| formula | system | functional | remark | result |
|---|---|---|---|---|
| Ru(0001)-p(2×2)-O (θ = 1/4, hcp sites) | surface O atom (bonded to Ru, and to Al of the adsorbate; 0.8 Å above the adsorbate-free surface's top heavy atom) beside reacted AlH3(NMe3) (split into C3H11AlN (on O and Ru) and H (on Ru)), adsorption density 0.99 nm⁻² | r2SCAN ΔSCF on r2SCAN+rVV10 geometries | its lab check passed, but had no case like this; other products may be lower | O 1s binding energy (referenced to the Fermi level, calibrated to one measured line) 528.55 eV |
| bare, unpassivated (001) surface of the monoclinic polymorph of HfO2 | surface O atom (bonded to 2 Hf, and to C of the adsorbate; 0.2 Å above the adsorbate-free surface's top heavy atom) beside intact adsorbed acetylacetone (enol), adsorption density 0.95 nm⁻² | r2SCAN ΔSCF on r2SCAN+rVV10 geometries | its lab check passed, but had no case like this; the surface is metastable, as it has a lower form; at best metastable, as a reacted form is lower; a bond of the surface opens | O 1s binding energy (referenced to the vacuum level of the adsorbate-free surface, calibrated to one measured line) 537.02 eV; O 1s core-level shift with respect to the substrate line 0.97 eV; initial-state component of the O 1s binding energy shift with respect to the substrate line 0.51 eV; final-state (screening) contribution to the O 1s binding energy shift from the substrate line 0.46 eV |
| silanol-terminated SiO2 (α-cristobalite, (101) face) with 4.9 single ≡Si–OH sites per nm² | surface O atom (bonded to H and Si, and to Hf of the adsorbate; 0.2 Å below the adsorbate-free surface's top heavy atom) beside the adsorbed product of the step B-O-H* + Hf(NMe2)4 → B-O-Hf(NMe2)3* + HNMe2 (earlier: BCl3 binds at O-H and loses Cl as HCl, then H2O replaces the grafted group's Cl with OH, releasing HCl (twice)), adsorption density 0.61 nm⁻² | PBEsol ΔSCF on r2SCAN+rVV10 geometries | its lab check passed, but had no case like this; the product may have lower forms | O 1s binding energy (referenced to the vacuum level of the adsorbate-free surface, calibrated to one measured line) 538.55 eV; O 1s core-level shift with respect to the substrate line 0.61 eV |
| pristine (0001) facet of α-phase Al2O3 | surface O atom (bonded to 5 Al; 2.1 Å below the adsorbate-free surface's top heavy atom) beside reacted SiH2Cl2 (split into SiH2 (on O) and 2 × Cl (on Al)), adsorption density 0.73 nm⁻² | PBEsol ΔSCF on r2SCAN+rVV10 geometries | its lab check passed, but had no case like this; other products may be lower | O 1s binding energy (referenced to the vacuum level of the adsorbate-free surface, calibrated to one measured line) 535.94 eV; O 1s core-level shift with respect to the substrate line 0.47 eV |
| MgO(100) (clean surface) | surface O atom (bonded to 4 Mg, and to Ti of the adsorbate; 0.4 Å above the adsorbate-free surface's top heavy atom) beside intact adsorbed Ti(NMe2)4, adsorption density 0.71 nm⁻² | r2SCAN ΔSCF on r2SCAN+rVV10 geometries | its lab check passed, but had no case like this | O 1s binding energy (referenced to the vacuum level of the adsorbate-free surface, calibrated to one measured line) 533.88 eV; O 1s core-level shift with respect to the substrate line 0.01 eV; initial-state component of the O 1s binding energy shift with respect to the substrate line 0.67 eV; final-state (screening) contribution to the O 1s binding energy shift from the substrate line -0.66 eV |
| a-HfO2 between two TaN(001) contacts (4.8 extra O/nm²) | mean line of the regular O atoms 3 to 5.5 Å from the metal in the amorphous HfO2 in a stack | LAK ΔSCF on r2SCAN geometries | one small model of the interface; the stack has a lower, rebuilt form; the oxide's binding energies are probably too high | O 1s binding energy relative to the Fermi level, calibrated to one measured line 531.08 eV |
| a-InGaZnO4 (6.9 OH/nm²) | surface O atom (bonded to Cl of the adsorbate; accepting an H bond from O; 1.5 Å above the adsorbate-free surface's top heavy atom) beside reacted ClF3 (split into ClF2O (with O from the slab, on In) and F (on In)), adsorption density 0.86 nm⁻² | HSE06 ΔSCF on r2SCAN+rVV10 geometries | its lab check passed, but had no case like this; one small patch, and a learned potential made the glass; the surface is metastable, as it has a lower form; other products may be lower; less sure, as electrons probably drifted into a level that the hole pulls down | O 1s binding energy (referenced to the vacuum level of the adsorbate-free surface, calibrated to one measured line) 537.40 eV; O 1s core-level shift with respect to the substrate line 2.86 eV |
| 4H-SiC(0001), with one OH on each top Si atom | surface O atom (bonded to Si, and to Si of the adsorbate; 0.1 Å above the adsorbate-free surface's top heavy atom) beside the adsorbed product of the step O-H* + SiMe3(NMe2) → O-SiMe3* + HNMe2, coverage 1.02 per nm² | r2SCAN ΔSCF on r2SCAN+rVV10 geometries | its lab check passed, but had no case like this; an idealized termination; the product may have lower forms | O 1s binding energy (referenced to the vacuum level of the adsorbate-free surface, calibrated to one measured line) 536.20 eV |
| TiN(100) (clean surface) | O atom (bonded to C, and to Ti of the surface) of intact adsorbed EtCOOH, adsorption density 0.86 nm⁻² | PBEsol ΔSCF on r2SCAN+rVV10 geometries | its lab check passed, but had no case like this; at best metastable, as a reacted form is lower | O 1s binding energy (referenced to the Fermi level, calibrated to one measured line) 532.68 eV |
| fluorinated rutile-type TiO2(110) with 5.2 F/nm² in on-top sites and 5.2 F/nm² in bridge sites | - | HSE06 ΔSCF on r2SCAN+rVV10 geometries | its lab check passed, but had no case like this; one of several forms of this termination; the surface is metastable, as it has a lower form | interior O 1s BE (depth ≈ 5 Å, vs. E_vac, one-point calibration to experiment) 537.23 eV |
| a-HfO2 between two TiN(001) contacts (5.2 extra O/nm²) | O atom (bonded to 3 Hf at 2.08 to 2.21 Å; 2.0 Å from the defect's centre; 5.0 Å into the amorphous HfO2 from the electrode's outer plane) at an O vacancy (4.2 Å into the amorphous HfO2 from the electrode's outer plane) in a stack | LAK ΔSCF on r2SCAN geometries | atoms' shifts narrowly missed their lab check; one small model of the interface; the stack has a lower, rebuilt form; includes a wider rearrangement of the stack; the oxide's binding energies are probably too high | O 1s binding energy relative to the Fermi level, calibrated to one measured line 530.17 eV |
| pristine Cu(111) | O atom (bonded to S) of intact adsorbed MeSO3H, adsorption density 1.14 nm⁻² | RPBE ΔSCF on r2SCAN+rVV10 geometries | its lab check passed, but had no case like this | O 1s binding energy (referenced to the Fermi level, calibrated to one measured line) 532.23 eV |
| (110) surface of molybdenum with a 2×1 superstructure of oxygen in threefold hollows at half-monolayer coverage | surface O atom (bonded to 3 Mo, and to Si of the adsorbate; 0.1 Å above the adsorbate-free surface's top heavy atom) beside intact adsorbed SiF4, adsorption density 0.89 nm⁻² | RPBE ΔSCF on r2SCAN+rVV10 geometries | its lab check passed, but had no case like this; partly dissociated, with a bond stretched by over 18%; at best metastable, as a reacted form is lower | O 1s binding energy (referenced to the Fermi level, calibrated to one measured line) 531.48 eV |
| bare cubic TaN(100), distorted | O atom (bonded to C; one of 2 alike) of intact adsorbed Mo(CO)6, coverage 0.65 per nm² | r2SCAN ΔSCF on r2SCAN+rVV10 geometries | its lab check passed, but had no case like this; the thin slab distorts; the surface is metastable, as it has a lower form; the slab is probably too thin, so it may be 0.4 eV off; a charge-transfer final state, so the main line may lie higher | O 1s binding energy (referenced to the Fermi level, calibrated to one measured line) 532.92 eV |
| orthorhombic Hf0.5Zr0.5O2 film between (001)-oriented tungsten electrodes | O atom (bonded to 2 Hf at 2.03 to 2.08 Å and 1 W at 2.04 Å; 2.1 Å into the orthorhombic Hf0.5Zr0.5O2 from the electrode's outer plane that the polarization points towards) in a stack | LAK ΔSCF on r2SCAN geometries | atoms' shifts narrowly missed their lab check; one small model of the interface; the oxide's binding energies are probably too high | O 1s binding energy relative to the Fermi level, calibrated to one measured line 530.84 eV |
| dimerized Si(100) (2×1) with a monolayer of F, one on each dimer atom | O atom (in C7H5CoO2; bonded to C, and to Si of the surface) of reacted CoCp(CO)2 (inserted into a surface Si-Si bond), adsorption density 0.85 nm⁻² | HSE06 ΔSCF on r2SCAN+rVV10 geometries | its lab check passed, but had no case like this; other products may be lower | O 1s binding energy (referenced to the vacuum level of the adsorbate-free surface, calibrated to one measured line) 538.04 eV |
| bare RuAl(110) | O atom (bonded to C and Si) of intact adsorbed Si(OEt)4, coverage 1.00 per nm² | RPBE ΔSCF on r2SCAN+rVV10 geometries | its lab check passed, but had no case like this; at best metastable, as a reacted form is lower | O 1s binding energy (referenced to the Fermi level, calibrated to one measured line) 531.72 eV |
| bare CoSi2(111) slab whose topmost trilayer is Si–Co–Si | O atom (in CHO; bonded to C, and to Si of the surface) of reacted HCOOH (split into OH (on Si) and CHO (on Co and Si)), adsorption density 0.91 nm⁻² | RPBE ΔSCF on r2SCAN+rVV10 geometries | its lab check passed, but had no case like this; other products may be lower | O 1s binding energy (referenced to the Fermi level, calibrated to one measured line) 531.71 eV |
| hydroxylated rutile SnO2(110), with 4.7 terminal OH and 4.7 bridging OH per nm² | surface O atom (bonded to H and 2 Sn; donating an H bond to O; 0.7 Å below the surface's top heavy atom; one of 6 alike) | r2SCAN ΔSCF on r2SCAN+rVV10 geometries | its lab check passed, but had no case like this | O 1s CEBE (vs. vacuum, calibrated to one measured line) 537.29 eV; O 1s core-level shift with respect to the substrate line 1.28 eV; initial-state component of the O 1s binding energy shift with respect to the substrate line 0.56 eV; final-state (screening) contribution to the O 1s binding energy shift from the substrate line 0.72 eV |
| GeO2/Ge(001) (model 2) | mean line of the regular O atoms inside the amorphous GeO2 in a stack | PBEsol ΔSCF on HSE06 geometries | one small model of the interface | O 1s BE (vs. Ge VBM, calibrated to one measured peak) 531.68 eV |